First-principles data

| crystal | symmetry | system | method | result |
|---|---|---|---|---|
| Y4GaSe3 | Pm-3m | - | r2SCAN | Fermi-level density of states 0.27 per eV per atom |
| NbPtGa₂ | P4/mmm | - | r2SCAN | K_0 177 GPa |
| YbCuSb | P63/mmc | 121Sb Mössbauer spectrum | r2SCAN | Sb isomer shift relative to InSb 2.28 mm/s; quadrupole coupling eQV_zz at the Sb site 3.21 mm/s; electric field gradient V_zz at Sb -7.32 ×10²¹ V/m²; antimony electric field gradient (EFG) asymmetry parameter 0.00 |
| LiCa₂InGe₂ | Pnma | - | r2SCAN | minimum Li–Ge interatomic distance 2.70 Å; minimum In–Ge interatomic distance 2.80 Å; minimum Ca–Ge interatomic distance 3.07 Å |
| EuZnB₅O₁₀ | P2₁/c | - | HSE06 | theoretical direct band gap 3.16 eV |
| Au₃InGaSb | P2₁/m | - | r2SCAN | number of electrons in occupied 5p states per Sb atom 3.3; occupied Sb 5p band center relative to the Fermi level -3.62 eV |
| ZrTiNi | Pnma | - | r2SCAN | average atomic basin volume of zirconium from Bader analysis 16.5 Å³; average atomic basin volume of titanium from Bader analysis 11.7 Å³; average atomic basin volume of nickel from Bader analysis 22.3 Å³ |
| K4Np3MoO12 | C2/m | - | r²SCAN+U | number of electrons in occupied 4d states per Mo atom 4.0; centre of gravity of the occupied Mo 4d states with respect to the top of the valence band -2.59 eV; number of electrons in occupied 2p states per O atom 4.7; centre of gravity of the occupied O 2p states with respect to the top of the valence band -3.15 eV |
| C₁₁H₁₃ClN₂O₅S | P1̄ | - | r²SCAN+rVV10 | minimum C–Cl interatomic distance 1.80 Å |
| BaSrS₂ | P6₃/mmc | - | r²SCAN+rVV10 | K_0 49 GPa |
| Ba₃Al₂Ge₂ | C2/m | - | r2SCAN | atomic volume 32.3 Å³ per atom |
| LaCo₃B | Imma | - | r2SCAN | ⟨q_Bader⟩(La) 1.46 e; ⟨q_Bader⟩(Co) -0.26 e; ⟨q_Bader⟩(B) -0.68 e |